| compound | symmetry | functional | energy relative to the P42/nmc structure [meV/atom] |
|---|---|---|---|
| ZrS2 | I41/amd | GFN1-xTB (tight binding) | -16.47 |